According to ωB97X-D3(BJ), gaseous HfCp(OMe)3⁺ (doublet, cation of: (cyclopentadienyl)trimethoxohafnium) has a shortest Hf-C distance (center to ligand) of 2.636 Å, a longest Hf-C distance (center to ligand) of 2.702 Å, a shortest Hf-O distance (center to ligand) of 1.896 Å, a longest Hf-O distance (center to ligand) of 1.909 Å, a smallest Cp-Hf-O angle of 99 degrees and a largest Cp-Hf-O angle of 114 degrees.
According to ωB97X-D3(BJ), gaseous Hf(MeCp)Me(OMe) (name: methoxo(methyl)(methylcyclopentadienyl)hafnium) has a shortest Hf-C distance (center to ligand) of 2.250 Å, a longest Hf-C distance (center to ligand) of 2.553 Å, a Hf-O distance of 1.926 Å, a C-Hf-MeCp angle of 113 degrees, a C-Hf-O angle of 111 degrees and a MeCp-Hf-O angle of 136 degrees.
At the ωB97X-D3(BJ) level, gaseous HfCpF2⁻ (singlet, anion of: (cyclopentadienyl)difluorohafnium) shows a shortest Hf-C distance (center to ligand) of 2.463 Å, a longest Hf-C distance (center to ligand) of 2.603 Å, a Hf-F distance (center to ligand) of 1.957 Å, a smallest Cp-Hf-F angle of 118 degrees, a largest Cp-Hf-F angle of 127 degrees and a F-Hf-F angle of 115 degrees.
According to PBE0-D3(BJ), gaseous [Hf(vinyl)4]2 has a shortest Hf-C distance (centre to ligand) of 2.175 Å, a longest Hf-C distance (centre to ligand) of 3.045 Å, an intrinsic atomic orbital charge on the central Hf of 1.29 e, a Bader charge on the central Hf of 2.31 e and a distance between the two central atoms of 3.271 Å.